First-principles data

| formula | space group | system | theory | electron affinity [eV] |
|---|---|---|---|---|
| PbAl2ZrO6 (lead aluminum zirconium oxide) | P-3m1 | (10-10) surface plane, 9.0-Å-thick slab | r2SCAN+rVV10 | 2.6 |